Calculated properties

S<sub>8</sub>Sn<sub>2</sub>TiZr, 2D sheet, +1.5% equibiaxial in-plane strain / PBEsol / hole conductivity effective mass (directional harmonic mean) 0.639 m₀ / ΔE vs. the undeformed cell 3.561 meV per atom / mean in-plane 2D stress (positive = tensile) 1.180 N/m
F<sub>6</sub>NNa (Fm-3m, No. 225) / PBE (remark: doubtful) / hole conductivity effective mass (directional harmonic mean) 7.236 m₀